Simulation summary

Within MACE-MPA-0 (machine-learned potential), HfHgLaAs₃ (No. 11) (remark: without LO-TO splitting) is found to have a highest optical phonon frequency at Γ of 184 1/cm.
Within HSE06, Sn₂YAg (No. 123) (remark: without LO-TO splitting) is found to have a highest optical phonon frequency at Γ of 188 1/cm.
1T-TiTe₂ (No. 164) (under uniaxial strain of +1.5% in the [11̄00] direction, other dimensions fixed) was studied in r2SCAN+D3(BJ) (remark: without LO-TO splitting), where its highest optical phonon frequency at Γ equals 269 1/cm.
W₂VNb (No. 65) was studied in MACE-MPA-0 (machine-learned potential) (remark: without LO-TO splitting), where its highest optical phonon frequency at Γ equals 237 1/cm.
LiICl (P1) was studied in PBEsol (remark: without LO-TO splitting), where its highest optical phonon frequency at Γ equals 344 1/cm.
Pd2NiSn (P4/mmm) was studied in MACE-MPA-0 (machine-learned potential) (remark: without LO-TO splitting), where its highest optical phonon frequency at Γ equals 200 1/cm.
Within r2SCAN, Ga3AlAs2Sb2 (R3m) (+2% uniaxial strain along [1-100], other dimensions held) (remark: without LO-TO splitting) is found to have a highest optical phonon frequency at Γ of 355 1/cm.
Within PBEsol, Sc₂NS (No. 160) (remark: without LO-TO splitting) is found to have a highest optical phonon frequency at Γ of 466 1/cm.